silicon-I, Cl at an interstitial site paired with substitutional Bi, net spin 1 μB at charge +1 and 0 μB at charge 0
functional: r2SCAN
remark: it has rearranged away from the named sites; one charge is never the lowest (negative U); the pair isn't bound at some charges; such barriers missed their lab check, and real ones can be far lower
Marcus activation energy for electron capture by the defect in charge state +1: 0.44 eV
classical hole capture barrier at charge 0 from the configuration coordinate diagram: 0.08 eV
Marcus-theory energy barrier to hole capture, initial charge 0: 0.03 eV

wurtzite gallium(III) nitride (No. 186), N vacancy paired with substitutional O on the N site, net spin 0 μB at charge +2 and 1 μB at charge +1, in a metastable form at charge +2
functional: DD-r2SCAN
remark: the pair isn't bound at some charges; such barriers missed their lab check, and real ones can be far lower
Marcus activation energy for electron capture by the defect in charge state +2: 0.02 eV
classical hole capture barrier at charge +1 from the configuration coordinate diagram: 1.24 eV
Marcus-theory energy barrier to hole capture, initial charge +1: 1.13 eV

β-silicon nitride, substitutional Ti on the Si site paired with substitutional C on the Si site, net spin 0 μB at charge 0 and 1 μB at charge -1, in a metastable form at charge 0
functional: HSE06
remark: such barriers missed their lab check, and real ones can be far lower
Marcus activation energy for electron capture by the defect in charge state 0: 1.39 eV
classical hole capture barrier at charge -1 from the configuration coordinate diagram: 2.30 eV
Marcus-theory energy barrier to hole capture, initial charge -1: 2.02 eV

zincblende zinc(II) selenide (No. 216), substitutional Ag on the Zn site, net spin 1 μB at charge 0 and 0 μB at charge -1
functional: DD-r2SCAN
remark: such barriers missed their lab check, and real ones can be far lower
Marcus-theory energy barrier to hole capture, initial charge -1: 0.21 eV